At the r²SCAN level, CdIn4SSb4(11-20) surface (R3m) (4.5 Å film) shows a calculated band gap E_g of 1.48 eV.

According to r²SCAN, a neutral antimony antisite on the scandium site (Sb_Sc) in K2SbScTe4 (P2/m) (32-atom cell) has an average outward displacement of the defect's nearest neighbors of 0.099 angstrom and a largest displacement of a host atom of 0.107 angstrom.

According to PBEsol, IrRu3S8 (R-3) has a bulk modulus B of 195 GPa.

According to BEEF-vdW, substitutional tin on the gallium site (Sn_Ga) in Ba3Ga2Si4 (C2/m) (1 in 6) has an electronic density of states near the Fermi level (within about 0.4 eV) of 0.439 states/eV per atom.

At the TM level, MoP (P3m1) shows an electronic density of states near the Fermi level (within about 0.4 eV) of 0.414 states/eV per atom.

According to r²SCAN, CuScSe2 (C2/m) has a ΔH_f of -1.30 eV atom⁻¹.

At the PBEsol level, substitutional antimony on the nickel site (Sb_Ni) in HfNi2Si2 (I4/mmm) (1 in 10) shows a substitutional energy of 4.10 eV.

At the r²SCAN level, Fe substituting for Cu in TiCuAl4 (I4/mmm) (1 in 4) shows an electronic density of states near the Fermi level (within about 0.4 eV) of 0.706 states/eV per atom, a degree of spin polarisation around E_F of -4.27 %, a total magnetic moment per cell of 2.586 μ_B and a largest local magnetic moment (spin contribution) of 2.526 μ_B.

At the OFR2 level, substitutional cadmium on the iridium site (Cd_Ir) in L12 Ir3Ti (1 in 24) shows an electronic density of states near the Fermi level (within about 0.4 eV) of 0.704 states/eV per atom.

According to HSE06, a thin (11-20)-oriented layer of Al5Co2NiRu2 (about 8 Å thick (on the ordered crystal's own axes), with Ga for the outermost Al) has an electronic density of states near the Fermi level (within about 0.2 eV) of 0.371 states/eV per atom.

At the N12-SX level, BaGaPdSr(11-20) surface (R3m) (4.4 Å film) shows an electronic density of states near the Fermi level (within about 0.2 eV) of 0.560 states/eV per atom.

At the PBEsol level, substitutional calcium on the magnesium site (Ca_Mg) in AuCuMgO4 (Imma) (1 in 4) (remark: doubtful: it relaxed to a cell whose proportions differ from the given one's by over 8%) shows a substitutional energy of -0.91 eV.